First-principles data

With r2SCAN meta-GGA, we obtain for the (100) surface plane of γ-MoNi3 (without spin polarization) a work function of 5.07 eV. With r2SCAN meta-GGA, we obtain for the (112) surface of NbCoSi (Pnma) (no spin) a work function of 4.55 eV.